## cubic Rb$_2$MnVCl$_6$ in Fm-3m, #225
r²SCAN+U results
largest local moment: 4.49 μ_B
J$_s$: 0.37 T
energy by which FM order is favored over the best competing order: 2 meV per magnetic atom

## rhombohedral K$_3$Ca$_2$U$_3$S$_8$ in R-3m, #166
DFT-r2SCAN results
density ρ: 4.64 g/cm3
energy above the lowest-energy combination of other phases: 33 meV/atom
E$_{coh}$: 4.86 eV/atom
density of states at the Fermi level: 0.05 per eV per atom

## tetragonal Mn$_3$Fe$_2$Ga$_2$ in I4/mmm, #139
DFT-r2SCAN results
magnetic moment: 0.0 Bohr magnetons per atom

## orthorhombic SrScAlO$_4$ in Pnma, #62
DFT-r2SCAN results
electronic part of the relative permittivity at the r²SCAN level: 3.21